Computed values

Crystal	Symmetry	Functional	Remark	Energy of mixing ΔE_mix (reference states: WO₂F₂ and MoO₂F₂, both in space group Cmcm) [meV per atom]
WMoO₄F₄	C2/m	LDA	doubtful: it includes the strain energy of another functional's geometry	4.283